Calculated properties

[PBE] Sc4YN5 (I4/mmm), +0.5% uniaxial strain along [001]: density of electronic states g(E) within roughly 0.2 eV on either side of the Fermi level = 0.023 states/eV per atom, E(ε) − E(0) = 0.304 meV atom⁻¹, σ_uniaxial (tensile > 0) = 1.544 GPa